Computed values

| Crystal | Symmetry | Case | Functional | Shortest phosphorus-titanium distance [angstrom] | Shortest phosphorus-aluminum distance [angstrom] | Distance from P to the nearest ideal Al lattice site (vacant) [angstrom] |
|---|---|---|---|---|---|---|
| Ti2AlC | P63/mmc | P trapped at a vacancy of Al, P next to 6 Ti and 6 Al | r2SCAN | 2.81 | 3.18 | 0.00 |